Computed values

r2SCAN+rVV10 run on a single Co adatom on graphene under 1.5% of biaxial tension (remark: functionals disagree on its spin) finished: distance to the nearest C atom (at its lowest site) = 2.22 Å, height above the clean surface's outermost atom (at its lowest site) = 1.68 Å, Bader charge (at its lowest site) = 0.45 e, magnitude of its Hirshfeld spin moment (at its lowest site) = 2.50 μB
r2SCAN+rVV10 run on single W adatom on C-covered Cu(100) (θ_C = 0.25 ML) (remark: the adatom is metastable, as it's lower once it enters or rearranges the surface; functionals disagree on its spin; the added element's arrangement is assumed) finished: distance to the nearest C atom (at its lowest site) = 1.95 Å, height above the clean surface's outermost atom (at its lowest site) = 1.57 Å, magnitude of its Hirshfeld spin moment (at its lowest site) = 1.23 μB
r2SCAN+rVV10 run on lone Fe ad-atom directly on TiC(100), with no layer in between finished: distance to the nearest C atom (at its lowest site) = 2.00 Å, height above the clean surface's outermost atom (at its lowest site) = 1.54 Å, Bader charge (at its lowest site) = 0.46 e, magnitude of its Hirshfeld spin moment (at its lowest site) = 2.72 μB